AlSb:Mg (F-43m, N_Mg = 2.7×10²⁰ cm⁻³, 1.56% of Al sites), neutral dopants in a periodic supercell, lattice constants fixed at the undoped r2SCAN+rVV10 values, without SOC
functional: r2SCAN
remark: not checked against measurements
number of free holes per dopant atom: 1

AlSb (F-43m) with C on 3.12% of the Sb sites (5.4×10²⁰ cm⁻³), periodic array of neutral dopants, at the undoped r2SCAN+rVV10 lattice, no spin-orbit coupling
functional: HSE06 on r2SCAN geometries
remark: not checked against measurements
number of free holes per dopant atom: 1
calculated band gap of the pristine host: 1.739 eV

InSb:Si (F-43m, N_Si = 9.0×10²⁰ cm⁻³, 6.25% of Sb sites), neutral dopants in a periodic supercell, lattice constants fixed at the undoped r2SCAN+rVV10 values, without SOC
functional: TASK on r2SCAN geometries
remark: not checked against measurements
number of free holes per dopant atom: 1

SiGe:Zn (F-43m, N_Zn = 7.3×10²⁰ cm⁻³, 3.12% of Si sites), chemically ordered alloy, periodic neutral impurities, r2SCAN lattice of the undoped host, spin-orbit coupling neglected
functional: HSE06 on r2SCAN geometries
remark: not checked against measurements
number of free holes per dopant atom: 2
calculated band gap of the pristine host: 1.091 eV

F-43m AlSb with [Mg_Al] = 1.1×10²¹ cm⁻³ (6.25% of Al sites), neutral dopants in a periodic supercell, lattice constants fixed at the undoped r2SCAN+rVV10 values, without SOC
functional: TASK on r2SCAN geometries
remark: not checked against measurements
number of free holes per dopant atom: 1

Si3Ge (P-4m2) with Ga on 0.521% of the Si sites (1.9×10²⁰ cm⁻³), ordered alloy, periodic array of neutral dopants, site beside 2 Si and 2 Ge, at the undoped r2SCAN lattice, site symmetry mm2, no spin-orbit coupling
functional: r2SCAN
remark: not checked against measurements; another form is close in energy, and other methods may prefer it
number of free holes per dopant atom: 1